| compound | case | functional | remark | result |
|---|---|---|---|---|
| elementary step HCOOH* → CHOH* + O* on Ru(10-15) precovered with 1.8 cyclopentadienyl groups per nm² | 1.69 nm² cell | optB88-vdW//rev-vdW-DF2 | the same calculation in rev-vdW-DF2 missed its lab check on clean surfaces' barriers; any barrier to entering the layer is left out | transition-state energy relative to the gas-phase reactant -0.43 eV |
| amorphous HfO2 and amorphous SiO2 between TiN(001) electrodes with 1.7 more O per nm² | Ti atom (bonded to 6 N at 1.72 to 2.54 Å; bonded to the added N; 0.4 Å outside the electrode's outer plane against the amorphous SiO2) at N on O's site (2.1 Å into the amorphous SiO2 from the electrode's outer plane) in a stack | LAK ΔSCF on r2SCAN geometries | atoms' shifts narrowly missed their lab check; one small model of the interface; the stack has a lower, rebuilt form | Fermi-level-referenced Ti 2p3/2 binding energy (calibrated with one measured line) 455.32 eV; shift in the titanium 2p binding energy from its average in the interior of the electrode in the structure without the defect 0.32 eV |
| Si0.5Ge0.5(100) dimer row with OH on Si and H on Ge in every dimer, alternating side to side | those unreacted O-H bonds that were held in place (2 per cell) around the step O-H* + Hf(NMe2)4 → O-Hf(NMe2)3* + HNMe2, 1.2 nm² cell | finite-field PBEsol | not checked against measurements; one random arrangement of the alloy; each bond is taken as a local mode | total integrated IR intensity of their stretching bands before the step (out-of-plane polarization) 27 km/mol |
| amorphous oxide with a metal composition of In:Ga:Zn = 5:1:3 | Ga atom (bonded to 5 O; to 4 O without the defect; 3.44 Å from the defect) at an O vacancy (charge +2; the missing O was bonded to 2 In and 2 Zn; nearest metals Zn at 1.8 Å, Zn at 2.0 Å, In at 2.4 Å, In at 2.4 Å and Ga at 3.1 Å) | r2SCAN | not checked against measurements; a learned potential made the glass; includes a lasting rearrangement of the glass; without the cell's charged background, about 0.2 eV higher per unit of positive charge; with the core hole its sign may differ | Ga 1s XPS binding energy shift (initial-state approximation) referenced to the mean of all Ga sites in the defect-free film -0.10 eV; initial-state ΔBE(Ga 1s) vs. the same atom without the defect -0.30 eV |
| F-43m InSb containing 2.3×10²⁰ cm⁻³ of Be_In defects (1.56% of In sites) | periodic array of neutral dopants, at the undoped r2SCAN+rVV10 lattice, no spin-orbit coupling | TASK on r2SCAN geometries | not checked against measurements | depth of the Fermi level below the VBM (pristine host, same hole density, compensating jellium) 0.134 eV |
| hydroxylated monoclinic HfO2(001), with 7.6 bridging OH per nm², then modified (OH replaced by Cl: 5.7 per nm²) | recoil ejection of HfCl from the surface, kick along the outward normal to the group HfCl as a whole with ligands that it shared with its neighbours, which has 4 Hf-O, 1 Hf-Cl and 1 Cl-Hf bonds to the surface and whose Hf lies 2.52 Å below the highest atom, 1.06 nm² cell at 0 K | r2SCAN+rVV10 on r2SCAN geometries | not checked against measurements | frozen-geometry removal energy E_rem of neutral HfCl 19.64 eV |
| Si2H6 adsorbed on Si-terminated Mo3Si(110) precovered with 5.9 I per nm² | 1.35 nm² cell | r2SCAN+rVV10//rev-vdW-DF2 | the same calculation in rev-vdW-DF2 missed its lab check on clean surfaces; it may split as it lands | adsorption energy E_ads (negative = bound) -0.28 eV |
| bare InAs(110) | surface As atom (bonded to H and 3 In; 0.4 Å below the adsorbate-free surface's top heavy atom) beside the adsorbed product of the step MeOH → OMe* + H* (MeOH dissociates at a bond to H), coverage 0.64 per nm² | PBEsol ΔSCF on r2SCAN+rVV10 geometries | its lab check passed, but had no case like this; its calibration, in a metal, may not carry over; the product may have lower forms | EB(As 3d5/2) (adsorbate-free surface E_vac = 0, calibrated to one experimental line) 45.99 eV |
| interstitial C atom at the boundary between fcc Ir grains meeting on (1 -4 1)/(-11 -4 5), asymmetric Σ27, 35.4° | site ranked 47 of 148 from the most stable by a learned potential, 1.06 solute atoms per nm² | PBEsol with spin–orbit coupling + Landauer transport | the same calculation in r2SCAN missed its lab check on pure metals' clean boundaries | solute contribution to the specific grain boundary resistance 0.059 fΩ m²; RA 0.708 fΩ m²; electron reflection coefficient R (mean), (1 -4 1) side incidence 57.9 %; electron reflection coefficient R (mean), (-11 -4 5) side incidence 57.6 %; ballistic Landauer conductance per unit area 0.8161 ×10¹⁵ S/m² |
| gas-phase formation of SiH4 and BH2F from SiH3F and BH3 via ligand exchange | - | transition-state theory with Eckart tunneling on CCSD(T)//ωB97X-D3(BJ) | not checked against measurements | base-10 logarithm of the limiting high-pressure rate constant k∞ in cm³ molecule⁻¹ s⁻¹ at 100 °C -21.1; base-10 logarithm of the limiting high-pressure rate constant k∞ in cm³ molecule⁻¹ s⁻¹ at 200 °C -19.3; base-10 logarithm of the limiting high-pressure rate constant k∞ in cm³ molecule⁻¹ s⁻¹ at 300 °C -18.1; base-10 logarithm of the limiting high-pressure rate constant k∞ in cm³ molecule⁻¹ s⁻¹ at 400 °C -17.3 |
| H interstitial close to the Si(001)/SiO2 interface | 0.6 Å into the amorphous SiO2 from interface 1, bonded to 2 Si at charge +1, bonded to 1 Si at charge -1, Fermi level at the VBM of Si, against H2 molecules | r2SCAN | one site in one model; its rebonding leaves an atom further out short of a bond; not checked against measurements | defect formation energy E_f for q = 0 1.20 eV |
| α-cristobalite SiO2(101) with a surface NH2 density of 4.9 nm⁻² | band of the wag of NH2 bonded to Hf and Si (the higher in wavenumber of 2 such; one mode per cell) at the reacting site after the step N-H* + HfCl4 → N-HfCl3* + HCl, 1.6 nm² cell | r2SCAN+rVV10 | not checked against measurements; one of several forms of this termination; the product may have lower forms | per-cell infrared absorption intensity for light polarized normal to the surface 36 km/mol |